Calculations on wurtzite-structure AlN with an overall cation-site Sc fraction of 16.7% and the dopants filling adjacent cation layers along c in turn (σ = 0, Al40Sc8N48 cell, lowest unconstrained +P → −P path found for 48 f.u.) with r²SCAN+rVV10 (remark: not checked against measurements) yield a ferroelectric switching barrier of 78.5 meV per formula unit. With transition-state theory on r²SCAN+rVV10, we obtain for the reaction CH3* + H* → CH4(g) (recombinative desorption) at the two atoms of the upper terrace's last dimer (Si-CH3 and Ge-H) on 2×1-reconstructed Si(001) with rebonded SB steps, otherwise H-terminated (periodic surface cell, 4.73 nm²) (remark: this method missed its lab check on barriers) a decadic logarithm of the kinetic constant for passing over the barrier, k in s⁻¹, at 400 °C of -4.9, a decadic logarithm of the kinetic constant for passing over the barrier, k in s⁻¹, at 600 °C of -0.6, a decadic logarithm of the kinetic constant for passing over the barrier, k in s⁻¹, at 800 °C of 2.0 and a decadic logarithm of the kinetic constant for passing over the barrier, k in s⁻¹, at 1000 °C of 3.9. With transition-state theory on r²SCAN+rVV10 (no better than guessing on published processes), we obtain for the initial uptake of MoO2Cl2 after the inhibitor (dimethylamino)trimethylsilane (100 Pa; a full layer wherever it stays) on bare Mo(110) versus dried amorphous SiO2, with strained, exposed Si and 1.4 free OH per nm² (precursor partial pressure 10 Pa) (remark: this method missed its lab check on sticking probabilities; first steps on ideal surfaces, not a film's selectivity; one patch of a glass that a learned potential made; the slab has a lower form; this approach missed its lab check on selectivity; uptake on Mo(110) may be too high) a log10 of the uptake rate on Mo(110) over that on dried SiO2 (250 °C) of 4.6. With PBEsol ΔSCF on r²SCAN+rVV10 geometries, we obtain for an F atom (bonded to Zn and In of the surface) of reacted HF (split into F (on In and Zn) and H (on O)) on bare a-InGaZnO4 (adsorbed at a surface density of 0.86 × 10¹⁴ per cm²) (remark: its lab check passed, but had no case like this; one small patch, and a learned potential made the glass; other products may be lower) a F 1s BE (vs. E_vac of the adsorbate-free surface, one-point calibration to experiment) of 690.61 eV. With HSE06 on r²SCAN+rVV10 geometries, we obtain for Al-substituted m-phase HfO2 (P21/c) with an Al cation fraction of 6.25% and a compensating O-vacancy fraction of 1.56% (ε_xx = ε_yy = -1% referred to the polar phase's (111) plane, this phase's own lowest-energy orientation, one SQS realization, Hf30Al2O63) (remark: not checked against measurements; the monoclinic phase is strongly distorted) a total energy relative to the ferroelectric orthorhombic (Pca2_1) film of -29.0 meV per formula unit. Calculations on the reaction IrCp(CO)* → Ir(CO)* + (Cp)* on Si-terminated IrSi(011) (axes b < a < c) with RPBE//rev-vdW-DF2 yield a reaction barrier measured from the adsorbed reactant of 0.20 eV. With scalar-relativistic CCSD(T), we obtain for a two-atom system of uncharged Sr and Xe in free space (lowest-energy state found, classical scattering from the repulsive branch, as a function of c.m. collision energy) (remark: not checked against measurements) a transport cross-section σ_tr at E = 100 eV of 6.28 Å², a transport cross-section σ_tr at E = 300 eV of 3.67 Å², a transport cross-section σ_tr at E = 1000 eV of 1.92 Å² and a transport cross-section σ_tr at E = 3000 eV of 1.01 Å². With r²SCAN on HSE06 geometries, we obtain for a F-on-O substitution next to interstitial H in α-quartz SiO2 (P3221) (charge +1, spin 1/2, about C1 symmetry, nucleus: F with 2 Si at 1.73 to 1.79 Å, part of the defect, 3.77 Å from the atom with the most spin) (remark: this charge is never the stable one) a N↑ − N↓ in the atom's Voronoi cell of 0.000 electrons.